[r²SCAN] La2Ni3Ge5 (lanthanum nickel germanide) in Ibam, (1 0 1) face, non-spin-polarized: electron work function = 3.71 eV
[r²SCAN] TiMo in Pm-3m, (110) surface: electron work function = 4.61 eV